Simulation summary

Compound, Symmetry, Theory, Mean atomic volume [Å³/atom]
Ti4C2GeZn, P-6m2, SevenNet-l3i5 (machine-learned potential), 13.6